* In2Te3 (Cc): r2SCAN+rVV10 and r2SCAN max. thickness-shear k² 2.2 %, maximum effective transverse piezoelectric stress constant of a clamped thin film 0.27 C m⁻², highest piezoelectric harvester figure of merit 0.59 GPa
* M'-type YTaO4: DFT (r2SCAN) mean linear expansion coefficient α at 1000 K 9.9 ppm/K
* Ba2PbO3 (P-1), evaluated at temperature T = 300 K: DFT (r2SCAN) κL 1.8 W/(m·K), isotope-pure lattice thermal conductivity (LTC) 1.8 W/(m·K), lattice thermal conductivity of a polycrystal with 100 nm grains 1.4 W/(m·K), phononic thermal diffusivity 1.1 mm²/s, volumetric heat capacity at constant volume 1.67 MJ/(m³ K), heat-capacity-weighted anharmonic phonon linewidth as a percentage of frequency 4.5
* Fr2Ag2ZrSe4 (C222): r2SCAN+rVV10 root mean square displacement (RMSD) of Zr along the crystallographic a axis at 298 K 0.097 Å, u_rms(Zr) along b at 298 K 0.110 Å, rms vibrational amplitude of zirconium in the c direction at 298 K 0.096 Å, root mean square displacement (RMSD) of Se along the crystallographic a axis at 298 K 0.122 Å, u_rms(Se) along b at 298 K 0.134 Å, rms vibrational amplitude of selenium in the c direction at 298 K 0.123 Å
* NbO2 (P21/c), electrons: r2SCAN + SOC (remark: The undoped crystal's own electrons and holes change the coefficient by 10 μV/K or more up to 10¹⁸ per cm³ at 300 K, up to 10²⁰ at 600 K and up to 10²⁰ at 900 K, and the second set's often at heavier doping and lower temperature too. Those values hang on the gap, and on giving electrons and holes the same relaxation time. r2SCAN usually makes a gap too narrow. HSE06 gives these bands a gap of 0.99 eV) 600 K Seebeck coefficient when doped to 1e+18 carriers per cubic centimeter -214 μV K⁻¹, 600 K Seebeck coefficient when doped to 1e+19 carriers per cubic centimeter -249 μV K⁻¹, 600 K Seebeck coefficient when doped to 1e+20 carriers per cubic centimeter -316 μV K⁻¹, 600 K Seebeck coefficient when doped to 1e+21 carriers per cubic centimeter -150 μV K⁻¹
* CrSiSe3 (R-3): r2SCAN+rVV10 and PBEsol+U highest polar longitudinal optical phonon frequency 442 1/cm
* LaGaSe2 (Pm): r2SCAN and r2SCAN+rVV10 max. EO coefficient rij 6.85 pm/V, largest product of the cubed refractive index and the Pockels coefficient 273 pm/V, highest n³r normalized by the relative permittivity in the field direction 13.1 pm/V
* BaY2PtO5 (P4/mbm), evaluated at temperature T = 300 K: DFT (r2SCAN) frequency at 50% cumulative lattice thermal conductivity 72 1/cm, frequency at 90% cumulative lattice thermal conductivity 321 1/cm
* HoAu3Al7 (R-3c): DFT (r2SCAN) ħω_p,a 4.1 eV, c-axis plasma frequency 2.4 eV
* WMoSe2S2 (P-3m1): r2SCAN and r2SCAN+rVV10 static dielectric constant ε0 12.0
* BiTaO4 (P-1), valence-band holes: r2SCAN + SOC 900 K Seebeck coefficient when doped to 1e+18 carriers per cubic centimeter 717 μV K⁻¹, 900 K Seebeck coefficient when doped to 1e+19 carriers per cubic centimeter 519 μV K⁻¹, 900 K Seebeck coefficient when doped to 1e+20 carriers per cubic centimeter 322 μV K⁻¹, 900 K Seebeck coefficient when doped to 1e+21 carriers per cubic centimeter 137 μV K⁻¹
* LaAgMo2O8 (I-4), evaluated at temperature T = 600 K: DFT (r2SCAN) κ_lat (a axis) 1.2 W/(m·K), lattice thermal conductivity along the b axis 1.2 W/(m·K), phonon thermal conductivity parallel to c 1.1 W/(m·K)